Task: estimate the r2SCAN result for a Zn atom (bonded to 4 O at 1.90 to 2.10 Å) in amorphous InZnO_x (In/Zn = 1/2) (pristine, quenched model 2) (remark: such values missed their lab check; a learned potential made the glass).
Answer: electric quadrupole interaction constant C_Q(⁶⁷Zn) -17.8 MHz and ηQ 0.84

Task: estimate the LAK on r2SCAN geometries result for a Zn atom (bonded to 4 O; 2.51 Å from the defect) at interstitial H (charge +1; as a hydroxyl; nearest metals Zn at 2.5 Å, In at 2.6 Å, Ga at 2.7 Å, In at 2.8 Å and Zn at 2.9 Å) in amorphous In-Ga-Zn oxide (In:Ga:Zn = 1:1:4) (remark: such values missed their lab check; a learned potential made the glass).
Answer: electric quadrupole interaction constant C_Q(⁶⁷Zn) -16.0 MHz

Q: What does r2SCAN with semicore states give for a Zn atom (bonded to 4 O at 1.93 to 2.00 Å) in amorphous In-Ga-Zn-O (In:Ga:Zn = 1:2:1) (pristine, quenched model 4) (remark: such values missed their lab check; a learned potential made the glass)?
A: The electric quadrupole interaction constant C_Q(⁶⁷Zn) is 29.2 MHz.

Q: What does LAK on r2SCAN geometries give for a Zn atom (bonded to 4 O; 3.90 Å from the defect) at an O vacancy (charge 0; the missing O was bonded to 2 In and 1 Ga; nearest metals Ga at 1.2 Å, In at 1.8 Å, In at 2.6 Å, Ga at 3.3 Å and Zn at 3.6 Å) in low-density a-InGaZnO4 (ρ = 5.53 g/cm³) (remark: such values missed their lab check; a learned potential made the glass)?
A: The electric quadrupole interaction constant C_Q(⁶⁷Zn) is 14.5 MHz.

Q: What does r2SCAN give for a Zn atom (bonded to 4 O at 1.91 to 2.00 Å) (the higher in coupling of 2 such) in amorphous In-Ga-Zn oxide (In:Ga:Zn = 3:1:2) (defect-free, quenched sample 1) (remark: such values missed their lab check; a learned potential made the glass)?
A: The electric quadrupole interaction constant C_Q(⁶⁷Zn) is 20.4 MHz and the ηQ is 0.85.

Task: estimate the HSE06 on r2SCAN geometries result for a Zn atom (bonded to 4 O; to 5 O without the defect; 3.06 Å from the defect) at interstitial H (charge +1; as a hydroxyl; nearest metals Zn at 2.3 Å, Ga at 2.4 Å, Zn at 2.9 Å, Zn at 3.0 Å and In at 3.0 Å) in amorphous In-Ga-Zn-O (In:Ga:Zn = 2:1:1) (remark: such values missed their lab check; a learned potential made the glass; the structure isn't a minimum in HSE06).
Answer: electric quadrupole interaction constant C_Q(⁶⁷Zn) -15.1 MHz

Task: estimate the r2SCAN result for a Zn atom (bonded to 4 O at 1.94 to 2.02 Å) (the 2nd highest in coupling of 3 such) in amorphous InZnO_x (In/Zn = 1/3) (pristine, quenched model 4) (remark: such values missed their lab check; a learned potential made the glass).
Answer: electric quadrupole interaction constant C_Q(⁶⁷Zn) 16.2 MHz and ηQ 0.89

Task: estimate the r2SCAN result for a Zn atom (neighbours O at 1.91, 1.94, 1.96 and 2.32 Å; nearest metal Ga at 2.82 Å; 2.35 Å from the defect) at interstitial H (charge +1; as a hydroxyl; nearest metals Zn at 2.4 Å, Zn at 2.5 Å, Ga at 2.6 Å, Zn at 2.7 Å and In at 2.7 Å) in amorphous In-Ga-Zn-O (In:Ga:Zn = 1:3:2) (remark: such values missed their lab check; a learned potential made the glass).
Answer: electric quadrupole interaction constant C_Q(⁶⁷Zn) 31.5 MHz and ηQ 0.42